crystal & space group & system & theory & remark & result \\
\hline
Co1 I2 O6 (100) surface & #4 & 10.8 Å thick & r²SCAN+rVV10 & - & electron affinity χ 3.9 eV \\
Hf1 O8 Ti1 W2 (100) surface & #44 & 10.1 Å thick & DFT-HSE06 & doubtful: it includes the strain energy of another functional's geometry & E$_{surf}$ 0.9 J/m^2 \\
As1 Sc2 Se1 & #166 & - & DFT-r2SCAN & - & length of lattice vector a 3.862 angstrom; lattice constant c 19.05 angstrom; ρ 4.935 g/cm^3; mean nearest-neighbour distance 2.712 angstrom; average distance between As and its 6 nearest neighbours 2.685 angstrom \\
Ga1 Mg1 Ni2 & #123 & - & MS-PBEl & doubtful: it includes the strain energy of another functional's geometry & formation energy -0.3 eV atom⁻¹ \\
GaAlSb2 & Pmn21 & (100) surface, 4.3 Å film & DFT-PBEsol & - & E$_{surf}$ 0.5 J/m^2 \\
C5 Hf3 Nb1 V1 (010) surface & #44 & 4.5 Å thick & DFT-HSE06 & doubtful & density of states N(E) averaged over approximately E$_{F}$ ± 0.2 eV 0.337 states/eV per atom \\
Zn3Sn5O8 & P4mm & - & r²SCAN+rVV10 & - & volume 16 Å³ per atom \\
Cs2GeCl4Br2 & I4/mmm & (101) surface, 11.9 Å film & DFT-PBEsol & - & E$_{surf}$ 0.1 J/m^2 \\
ilmenite-type ZnSiO3 & R-3 & Sb substituting for Si, 1 in 8 & DFT-HSE06 & - & calculated largest gap near E$_{F}$ 3.220 eV; calculated highest occupied to lowest unoccupied eigenvalue gap 0.936 eV; net magnetic moment of the simulation cell (spin only) 1 μB; largest local magnetic moment (spin contribution) 0.200 μB \\
Ga8Te3SeS4 & P1 & neutral Te interstitial, 32-atom cell, from the pure elements & vdW-DF & doubtful: it includes the strain energy of another functional's geometry & formation energy E$_{f}$ 2.8 eV \\
α-Ti$_{2}$O$_{3}$ & - & substitutional lithium on the titanium site, 1 in every 16 substituted & GFN1-xTB (tight binding) & - & density of states N(E) averaged over approximately E$_{F}$ ± 0.4 eV 1.649 states/eV per atom \\
O32 Pd1 Si15 & #1 & - & HSEsol & - & calculated largest gap near E$_{F}$ 2.450 eV; calculated highest occupied to lowest unoccupied eigenvalue gap 1.922 eV; largest local magnetic moment (spin contribution) 0.766 μB \\
tetragonal LaVO$_{4}$ & #141 & substitutional platinum on the vanadium site, with 12.5% platinum & optB88-vdW & - & net magnetic moment of the simulation cell (spin only) 1 μB; largest local magnetic moment (spin contribution) 0.427 μB \\
Al3 In1 P2 Sb2 (11$\bar{2}$0) surface & #160 & 6.3 Å thick & N12-SX & - & calculated minimum direct energy gap 0.682 eV \\
bcc Fe & Im-3m & Li substituting for Fe, 1 in 32 & DFT-r2SCAN & - & substitution energy 1.0 eV \\
Ca2 Ga6 La1 (10$\bar{1}$0) surface & #191 & 6.4 Å thick & DFT-PBEsol & - & mean nearest-neighbour distance 2.724 angstrom; slab thickness between the outermost nuclei 4.354 angstrom; min. internuclear distance 2.475 angstrom \\